HSE06 gives Al6WO12 in R32, No. 155 a magnetization M of 0.00 μ_B/atom.

r2SCAN+rVV10 gives NbNi3Se5 in Pnma a magnetization M of 0.00 μ_B/atom.

r2SCAN predicts that AgCuFe2Se4 in I-4 has a magnetization M of 0.00 μ_B/atom.

optB86b-vdW gives 1T-titanium ditelluride in P-3m1, No. 164 a magnetization M of 0.00 μ_B/atom.

r2SCAN+rVV10 predicts that NdFeTe3 in Pmc2_1, No. 26 (remark: 4f moments left out) has a magnetization M of 0.00 μ_B/atom.

r2SCAN+rVV10 gives Ru2Pd3Sb5 in C2/m, No. 12 a magnetization M of 0.00 μ_B/atom.

r2SCAN+rVV10 gives La4NiSb5 in Pmm2, No. 25 a magnetization M of 0.00 μ_B/atom.

r2SCAN gives LaAu2InO4 in Pbcn a magnetization M of 0.00 μ_B/atom.

r2SCAN gives LiMnTe2 in Pbcn, No. 60 a magnetization M of 1.00 μ_B/atom.

r2SCAN predicts that NbO2 (niobium dioxide) in C2/m, No. 12 has a magnetization M of 0.00 μ_B/atom.

HSE06 predicts that VO2 in Pca21 has a magnetization M of 0.33 μ_B/atom.

r2SCAN predicts that Zn3MoO5 in P1, No. 1 (remark: the magnetic order is undecided) has a magnetization M of 0.00 μ_B/atom.

r2SCAN+rVV10 predicts that RuIrTaSe6 in Cm has a magnetization M of 0.00 μ_B/atom.

r2SCAN+rVV10 gives Pd2SeS in Cccm a magnetization M of 0.00 μ_B/atom.

r2SCAN predicts that Ca3RuCu2 in P2_1/m, No. 11 has a magnetization M of 0.00 μ_B/atom.

r2SCAN+U predicts that VSbO4 (vanadium antimonate) in I4_1md, No. 109 has a magnetization M of 0.33 μ_B/atom.

r2SCAN gives MnGaB in P2/c, No. 13 (remark: the magnetic order is undecided) a magnetization M of 0.24 μ_B/atom.

r2SCAN+rVV10 gives BeP2 (beryllium diphosphide) in Pna2_1, No. 33 a magnetization M of 0.00 μ_B/atom.

r2SCAN0 gives YAlB2O6 in C2/c a magnetization M of 0.00 μ_B/atom.

r2SCAN gives BaMn2N2 in Pnma a magnetization M of 0.00 μ_B/atom.

r2SCAN predicts that Tm3ScS6 in Ia-3, No. 206 (remark: 4f moments left out) has a magnetization M of 0.00 μ_B/atom.

r2SCAN+U gives Li4Ni3Pd3Nb2O16 in Cm a magnetization M of 0.00 μ_B/atom.

r2SCAN+rVV10 gives AlCrO4F in P4122 a magnetization M of 0.00 μ_B/atom.

r2SCAN predicts that Ti4Nb2Mn6In in R-3m, No. 166 has a magnetization M of 0.17 μ_B/atom.